- diamond cubic Si (Fd-3m), Pt on Si's site next to interstitial O, charge -1, Cs symmetry, local vibrational mode: the highest of 2, an asymmetric Si-O-Si stretch: RPBE at r²SCAN's lattice vibrational wavenumber in the harmonic approximation using a cell with 64 sites and a single k point 1059 1/cm
- α-quartz silicon(IV) oxide (No. 154), H interstitial defect next to an O interstitial, charge 0, C1 symmetry, local vibrational mode: the 2nd highest of 2, a bend or wag of H across its bond to O, in a phonon gap: r²SCAN (remark: its lab check passed, but had no case like this) ν_harm 990 1/cm, harmonic LVM frequency with the defect's ¹⁶O replaced by ¹⁸O 989 1/cm
- cubic yttrium sesquioxide, Si-on-Y substitution, charge +1, C2 symmetry, local vibrational mode: the 3rd highest of 4: r²SCAN (remark: its lab check passed, but had no case like this) ν_harm 763 1/cm, harmonic vibrational frequency with silicon-30 substituted for the defect's silicon-28 atom 752 1/cm
- (0001)-oriented β-Si3N4 with 6.0 NH2 and 6.0 NH surface species per nm², band of the symmetric C-H stretch of CH3 bonded to N (4 modes per cell) at the reacting site after the step N-H* + Hf(NMe2)4 → N-Hf(NMe2)3* + HNMe2, simulation cell of 1.5 nm²: GGA-PBEsol (remark: such values missed their lab check in r2SCAN+rVV10; the product may have lower forms) harmonic band position averaged over modes with intensities as weights 2836 1/cm